DFT results

formula	symmetry	functional	remark	ΔH_mix relative to Mg2GeSiO6 (Cc) and Mg2SnSiO6 (Cc) [meV per atom]
Mg4SnGeSi2O12	P1	DFT (LDA)	doubtful: it includes the strain energy of another functional's geometry	24.49